[PET-OMat-S (machine-learned potential)] FeCo₃Ga₂ in P4/mmm, #123: GH = 71.50 GPa, Young's modulus (Voigt–Reuss–Hill average) = 188.7 GPa, elastic stiffness constant C11 = 229.3 GPa, elastic stiffness constant C12 = 147.7 GPa, elastic stiffness constant C13 = 148.8 GPa, elastic stiffness constant C33 = 216.9 GPa
[DFT-PBEsol] La₂Cu₂GeSn in P6̄m2, #187: GH = 44.51 GPa, Young's modulus (Voigt–Reuss–Hill average) = 112.4 GPa, elastic stiffness constant C11 = 158.4 GPa, elastic stiffness constant C12 = 58.91 GPa, elastic stiffness constant C13 = 52.92 GPa, elastic stiffness constant C33 = 91.36 GPa
[PET-MAD-S 1.6 (machine-learned potential)] BaPd₂Au₄ in I4/mmm, #139: GH = 25.43 GPa, Young's modulus (Voigt–Reuss–Hill average) = 70.35 GPa, elastic stiffness constant C11 = 129.2 GPa, elastic stiffness constant C12 = 103.8 GPa, elastic stiffness constant C13 = 68.33 GPa, elastic stiffness constant C33 = 163.9 GPa
[DFT-PBEsol] AgIn5Se8 in P-42m: GH = 15.03 GPa, Young's modulus (Voigt–Reuss–Hill average) = 38.76 GPa, elastic stiffness constant C11 = 45.59 GPa, elastic stiffness constant C12 = 30.58 GPa, elastic stiffness constant C13 = 22.24 GPa, elastic stiffness constant C33 = 38.53 GPa
[DFT-PBEsol] NaHSe (sodium hydrogen selenide) in Ama2, #40: GH = 4.29 GPa, Young's modulus (Voigt–Reuss–Hill average) = 11.35 GPa, Hill-averaged Poisson ratio = 0.323, longitudinal sound speed in the polycrystalline material = 2.475 km/s, transverse wave speed cT in a polycrystalline solid = 1.265 km/s, Debye characteristic temperature from elastic data = 152.3 K
[DFT-r2SCAN] chalcopyrite zinc tin arsenide in I4̄2d, #122: GH = 36.33 GPa, Young's modulus (Voigt–Reuss–Hill average) = 91.39 GPa, elastic stiffness constant C11 = 94.52 GPa, elastic stiffness constant C12 = 47.07 GPa, elastic stiffness constant C13 = 46.54 GPa, elastic stiffness constant C33 = 96.73 GPa [expt.: Young's modulus = 98 GPa]
[MACE-MPA-0 (machine-learned potential)] TiCu₅Au₄ in C2/m, #12: GH = 37.73 GPa, Young's modulus (Voigt–Reuss–Hill average) = 103.5 GPa, highest Γ-point phonon frequency of the simulation cell = 217.4 1/cm, excess enthalpy over a mechanical mixture of C2/m TiAu₉ and C2/m TiCu₉ = -29.10 meV atom⁻¹, Hill-averaged Poisson ratio = 0.371, longitudinal sound speed in the polycrystalline material = 3.785 km/s
[MACE-MPA-0 (machine-learned potential)] La8Sb4AsS3 in C2/m: GH = 33.75 GPa, Young's modulus (Voigt–Reuss–Hill average) = 85.11 GPa, highest Γ-point phonon frequency of the simulation cell = 191.2 1/cm, excess enthalpy over a mechanical mixture of R3̄m La₈As₅S₃ and R3̄m La₈Sb₅S₃ = 17.90 meV atom⁻¹, Hill-averaged Poisson ratio = 0.261, longitudinal sound speed in the polycrystalline material = 4.181 km/s
[SevenNet-0 (machine-learned potential)] CuZn₂P₂O₈ in P1̄, #2: GH = 35.18 GPa, Young's modulus (Voigt–Reuss–Hill average) = 91.72 GPa, Hill-averaged Poisson ratio = 0.303, longitudinal sound speed in the polycrystalline material = 5.444 km/s, transverse wave speed cT in a polycrystalline solid = 2.892 km/s, Debye characteristic temperature from elastic data = 424.2 K
[SevenNet-0 (machine-learned potential)] Ca₂PdPt₅Al₄ in Cmmm, #65: GH = 40.14 GPa, Young's modulus (Voigt–Reuss–Hill average) = 109.3 GPa, highest Γ-point phonon frequency of the simulation cell = 356.1 1/cm, excess enthalpy over a mechanical mixture of P6/mmm CaPt₃Al₂ and P6/mmm CaPd₃Al₂ = -5.915 meV atom⁻¹, Hill-averaged Poisson ratio = 0.362, longitudinal sound speed in the polycrystalline material = 4.362 km/s
[MACE-MPA-0 (machine-learned potential)] Cu3Pd3In2SnSb in Pm: GH = 21.80 GPa, Young's modulus (Voigt–Reuss–Hill average) = 60.39 GPa, highest Γ-point phonon frequency of the simulation cell = 210.5 1/cm, Hill-averaged Poisson ratio = 0.385, longitudinal sound speed in the polycrystalline material = 3.643 km/s, transverse wave speed cT in a polycrystalline solid = 1.575 km/s
[PET-OMat-S (machine-learned potential)] Zr6Al2P in P-62m: GH = 51.68 GPa, Young's modulus (Voigt–Reuss–Hill average) = 133.9 GPa, elastic stiffness constant C11 = 177.1 GPa, elastic stiffness constant C12 = 65.40 GPa, elastic stiffness constant C13 = 88.39 GPa, elastic stiffness constant C33 = 145.8 GPa